Simulation summary

Ti5WC3 (Cm), +2.25% shear strain between [010] and [100] by GFN1-xTB (tight binding) => elastic strain energy 1.920 meV per atom, τ 2.280 GPa
monoclinic Al2TaNbO8 (Cm, No. 8) by HSE06@PBE => calculated minimum vertical band gap 5.038 eV
tetragonal GaScAlN3 (I4mm, No. 107) by DFT (PBE) => formation energy -0.96 eV/atom
hexagonal GeZrN2 (P-6m2, No. 187) by DFT (PBE) (remark: doubtful) => electronic density of states near the Fermi level (within about 0.2 eV) 0.262 states/eV per atom, ⟨vF⟩ 2.562 10⁵ m/s